First-principles data

PBE0-D3(BJ)/SMD//B3LYP-D4 predicts that the aqueous cleavage of the Ta-O bond of TaO(OH)2-OTaO(OH)2 (a cluster model of Ta2O5) by oxalic acid (3 further explicit waters, etchant at 1 mol/L, a path on which the metal first binds the new group) (remark: this method missed its lab check; includes the metal's uptake of water; the metal may hold too few waters; forms with a further bridge, which can be much lower, were left out) has a free-energy change from the separated reactants to the third intermediate at 25 °C (scissile bond intact, incoming non-water group coordinated to the metal) of -101.1 kJ/mol, a Gibbs free energy of the fourth transition state (Ta-O bond cleavage) relative to the separated reactants at 25 °C of -71.5 kJ/mol and a ΔG of the product complex vs. separated reactants (25 °C) of -93.4 kJ/mol. r2SCAN-D4/SMD//B3LYP-D4 gives the reaction of the silicon oxynitride model cluster Si(NH<sub>2</sub>)<sub>3</sub>-OSiH<sub>3</sub> with aqueous H<sub>2</sub>F<sub>3</sub>⁻ to break the Si–O bond (with 3 extra explicit water molecules and 1 M etchant, via an associative route) (remark: this method missed its lab check) a ΔG(separated reactants → adduct IM3) at 25 °C of -57.0 kJ/mol, a free energy of the fourth transition state (Si–O bond breaking with hydrogen transfer) with respect to the isolated reactants at 25 °C of -13.4 kJ/mol and a ΔG of the product complex vs. separated reactants (25 °C) of -55.7 kJ/mol.